Computed values

Within DFT (r2SCAN), tetragonal Zr2NbIn [#123] is found to have a number of electrons in occupied 5p states per In atom of 2.3 and an occupied In 5p band center relative to the Fermi level of -2.17 eV.